A surface Al atom (bonded to 4 O, and to Cl of the adsorbate; 1.0 Å below the adsorbate-free surface's top heavy atom) beside reacted TiCl4 (split into Cl3Ti (on Al and O) and Cl (on Al)) on bare non-crystalline Al2O3 (coverage 0.90 per nm²) was studied in HSE06 ΔSCF on r²SCAN+rVV10 geometries (remark: its lab check passed, but had no case like this; one small patch, and a learned potential made the glass; other products may be lower), where its E_B(Al 2p3/2) − E_B(substrate Al 2p3/2) equals 0.40 eV.